Computed values

1. LiTaO3 [R-3c], -2.25% uniaxial strain along [1-100]: PBEsol mean lateral strain ε_lat 0.542 %
2. Na3LiBr4 [No. 215]: r2SCAN ΔE_f -1.8 eV/atom
3. InScN2 [No. 160], same cell size and shape as InAlN2: PBEsol mean nearest-neighbor separation 2.013 Å, mean distance between the scandium site and the 4 closest atoms 2.003 Å
4. Sc2ZrAs2S2 [No. 47]: LDA ΔE_f -1.5 eV/atom